We ran vdW-DF-C09 on rhombohedral MgZn4Se2Te3 (R3m) (+2% strain along the [11-20] axis, no transverse cell relaxation) and found that its computed direct band gap is 0.666 eV. When triclinic Cu4P3S4 (P-1) (ε_biax = -2.4% in the (001) plane) is calculated with B1WC, the computed direct band gap is 2.286 eV. We ran GGA-PBEsol on cubic BeHg3S4 (P-43m) (ε_biax = -1.2% in the (001) plane) and found that its computed direct band gap is 0.615 eV. We ran mBEEF on monoclinic sulfur trioxide (P21/c) and found that its computed direct band gap is 6.244 eV. We ran DSH on Ni2In-type strontium hydride and found that its computed direct band gap is 4.715 eV. When CTe2 (Pa-3) is calculated with HISS, the computed direct band gap is 1.988 eV and the harmonic mean of the directional hole effective masses is 0.610 m_0. When triclinic C7H5NS5 (P-1) is calculated with vdW-DF-cx (remark: doubtful: the cells may differ in a second way, such as a distortion that only some of them made, so their differences needn't come from the stated change), the computed direct band gap is 1.147 eV. When AlBN2 (Pmm2) (at 2 GPa) is calculated with rev-vdW-DF2, the computed direct band gap is 2.920 eV.